Calculated properties

| compound | symmetry | system | theory | substitution energy [eV] |
|---|---|---|---|---|
| Rb2Ag2ZrS2Se2 | C2, monoclinic | La dopant on a Zr site (La_Zr), site fraction 1/4 | r2SCAN | 1.65 |